r²SCAN gives MgNi2Si2 [I4/mmm] a bare Drude plasma energy of 5.43 eV, a lowest volume plasmon energy Ep of 18.02 eV, a negative of the ratio of the real to the imaginary part of the permittivity at 633 nm of 0.79, a solar absorptance αs (opaque) of 35 %, a visible transmittance T_vis at a film thickness of 10 nm of 35 % and a hyperbolic bandwidth of 0.00 eV.